DFT results

We ran AM05 on LiAgF [C2/m] (2 + 2 superlattice) and found that its cell volume per atom is 13.8 Å³/atom.

When Hf₂LaO₆Rb [Amm2, no. 38] is calculated with SevenNet-0 (machine-learned potential), the E_form is -3.31 eV per atom.

When NbO₈TaY₂ [P2, no. 3] (m/n superlattice, m = 1, n = 1) is calculated with DFT-PBE (remark: doubtful: it includes the strain energy of another functional's geometry), the E_form is -3.25 eV per atom.

We ran DFT-PBE on La2MnCoSiGe [Pmm2] (1 + 1 superlattice) (remark: doubtful: the average over energy may be far from the value at the Fermi level itself, and can even change the other way) and found that its density of states N(E) averaged over approximately E_F ± 0.4 eV is 0.849 states/eV per atom and its spin polarization ratio near the Fermi energy is -22.61 %.

When CsHfLaO₆Zr [Amm2, no. 38] (m/n superlattice, m = 2, n = 2) is calculated with DFT-PBEsol, the computed band gap is 3.04 eV.

When Ag₂Mo₄NiPt [Pmm2, no. 25] (m/n superlattice, m = 1, n = 1) is calculated with DFT-PBEsol, the density of states N(E) averaged over approximately E_F ± 0.4 eV is 0.778 states/eV per atom.

When a sheet of BiSbTe₃ (parallel-stacked bilayer with Te directly above non-interfacial Te) is calculated with DFT-r2SCAN (remark: doubtful), the ionization energy is 4.97 eV.

When NbMoNi6 [Pmm2] (1 + 1 superlattice) is calculated with PW91, the density of states N(E) averaged over approximately E_F ± 0.4 eV is 0.772 states/eV per atom.

When MoWO6 [R-3m] (2 + 2 superlattice) is calculated with DFT-PBE, the E_form is -2.01 eV per atom.

When MoSeTe [R3m, no. 160] is calculated with optB88-vdW (remark: doubtful), the effective mass of electrons is 0.88 m_e.

We ran DFT-r2SCAN on Co₂SSe [P6̄m2, no. 187] and found that its computed band gap is 0.00 eV.

We ran DFT-PBEsol on EuIn₂Si₂ [P4mm, no. 99] and found that its magnetization M is 1.37 μB/atom.